Q: What does r2SCAN + spin-orbit coupling give for the lithium cadmium zinc fluoride Li2CdZnF6 [R3]?
A: The energy separation of the spin-split valence bands is 12 meV, the valence-band spin-splitting coefficient α is 0.11 eV Å and the conduction-band spin splitting Δ_c is 0.00 meV.